PBE gives ordered Hf0.25Zr0.5Ti0.25O2 (space group P-42m) a computed smallest direct gap of 3.367 eV.
PBEsol gives Mo2MnFe (space group P4/mmm) a magnetic moment of 0.51 μB/atom.
PBEsol predicts that ordered Ga0.6Al0.4As0.2Sb0.8 (space group Cm) (ε_biax = -3% in the (001) plane) has a longest distance from As to its first shell of neighbours of 2.486 Å and a strain normal to the (001) plane of 2.429 %.
PBEsol+D3(BJ) gives CuGaSeTe (space group P3m1) (remark: doubtful: it includes the strain energy of another functional's geometry) a formation energy of -0.01 eV/atom.